DFT results

Compound & Symmetry & Case & Theory & Result & experiment \\
\hline
rock-salt PbTe & - & (110) face, slab thickness = 11.4 Å & PBEsol & IP 4.6 eV & PbTe (Fm-3m): ionisation energy = 5 eV (photoemission threshold) \\
Al₄TiW & Amm2 & neutral Ti vacancy (V_{Ti}), 36-atom simulation cell, with respect to the elemental phases & PBE & defect formation enthalpy ΔHf 1.8 eV & - \\